Simulation summary

m-hafnium oxide, C_O–Sn_Hf, charge -1, spin 1/2, on the O site with 4 Hf at a mean 2.20 Å, about C1 symmetry, nucleus: Hf with 6 O at 2.06 to 2.27 Å and 1 C at 2.28 Å, 2.28 Å from the atom with the most spin; DD-PBE0 on HSE06 geometries (remark: this charge is never the stable one; the isotropic part lacks core polarization); ¹⁷⁷Hf Fermi contact hyperfine interaction: -12.7 MHz; ¹⁷⁷Hf dipolar HFC A_dip (A∥ = A_iso + 2A_dip): -0.60 MHz